Simulation summary

Calculations on a (1 0 0) slab of tetragonal GaNi2V (space group I4/mmm) (3.9 Å thick film) with HSE06 yield a density of states within about 0.2 eV of the Fermi level of 0.308 states/eV per atom.
With r2SCAN+D3(BJ)-ATM, we obtain for V_Nb^0 (site 5 of 5) in orthorhombic Al3MoNb12 (space group Pmmm) (32-atom supercell, referenced to the pure elements) a formation energy of 3.07 eV.
Calculations on a (1 0 0) slab of monoclinic MgBa5 (space group C2/m) (13.6 Å thick film) with r2SCAN yield a mean distance to the nearest neighbour of 3.837 Å, a distance between the film's outermost nuclei of 11.45 Å and a shortest distance between two atoms of 3.681 Å.
Calculations on the (100) surface of Na2CN2 (space group C2/m) (9.5 Å film) with sX-LDA (remark: doubtful: it includes the strain energy of another functional's geometry) yield a surface energy of 0.71 J/m².
With HSE12s, we obtain for a (1 0 0) slab of monoclinic VTa3Hf2C6 (space group C2/m) (9.4 Å thick film) a density of states within about 0.2 eV of the Fermi level of 0.328 states/eV per atom.
With rVV10, we obtain for a sheet of VSn3S3Se5 (space group Pm) (1 layer) a work function of 5.71 eV.
With r2SCAN, we obtain for Co substituting for Fe in FePt2Ni (space group P4/mmm) (1 in 8) a density of states within about 0.4 eV of the Fermi level of 0.633 states/eV per atom, a spin polarisation near the Fermi level of -55.58 %, a net spin moment of the cell of 39.63 μB and a largest spin moment on one atom of 3.496 μB.
Calculations on Fe substituting for In in Ti3InN (space group Pm-3m) (1 in 8) with r2SCAN yield a lattice constant a of 4.170 Å, a mean distance from the doped site to its 12 nearest neighbours of 2.862 Å and a change in volume per atom of -0.830 %.
With HSE06, we obtain for Cu_Au (next to 10 Au and 2 Sn) in zeta′-SnAu5 (site fraction 1/20) a density of states within about 0.4 eV of the Fermi level of 0.243 states/eV per atom.
With HSE06, we obtain for the (10-10) surface of BaMg2FeH8 (space group P-3m1) (7.8 Å film) a calculated band gap of 3.67 eV.
Calculations on Nb2TaAu2 (space group Fmmm) with r2SCAN yield a density of states within about 0.4 eV of the Fermi level of 0.620 states/eV per atom.
Calculations on a (0 1 0) slab of monoclinic NiPt2Fe3 (space group C2/m) (7.9 Å thick film) with HSE06 yield a density of states within about 0.2 eV of the Fermi level of 0.324 states/eV per atom, a spin polarisation near the Fermi level of 5.61 % and a largest spin moment on one atom of 3.513 μB.